crystal  case  functional  remark  C_Q(⁶⁷Zn) [MHz]
amorphous In-Ga-Zn oxide (In:Ga:Zn = 1:3:6)  Zn atom (bonded to 3 O; 2.64 Å from the defect) at interstitial H (charge +1; as a hydroxyl; nearest metals Zn at 2.4 Å, Ga at 2.5 Å, Zn at 2.6 Å, Zn at 2.8 Å and Zn at 2.9 Å)  HSE06 on r²SCAN geometries  such values missed their lab check; a learned potential made the glass  58.1